a V_Si defect in the near-interface region of SiO2-on-Si0.5Ge0.5(001) with Si0.5Ge0.5 pseudomorphically strained to Si (at a depth of 7.9 Å in the Si0.5Ge0.5 from interface 1, with 2 Ge + 2 Si as nearest neighbors) was studied in HSE06 (remark: one site in one model; this method missed its lab check), where its vertical transition level relative to the valence band maximum of Si0.5Ge0.5, q = -1 → -2 equals 0.78 eV, its relaxation energy after the vertical transition from charge -1 to -2 equals 0.28 eV, its vertical transition level relative to the valence band maximum of Si0.5Ge0.5, q = -2 → -1 equals 0.26 eV, its relaxation energy after the vertical transition from charge -2 to -1 equals 0.24 eV and its ΔQ (-1/-2) equals 6.0 amu^½ Å.
a Ge vacancy near the interface of HfO2/SiO2 on Si0.5Ge0.5(001) strained to Si (1.7 Å into the Si0.5Ge0.5 from interface 1, the upper (001) face of Si0.5Ge0.5 against SiO2, at a site bonded to 4 Si) was studied in HSE06 (remark: one site in one model; one charge is only metastable; the defect moves or rebonds away from this site; includes a wider rearrangement of the stack; not converged with the cell's size; this method missed its lab check; includes rebonding), where its vertical transition level relative to the valence band maximum of Si0.5Ge0.5, q = +1 → 0 equals 0.15 eV and its ΔQ (+1/0) equals 17.1 amu^½ Å.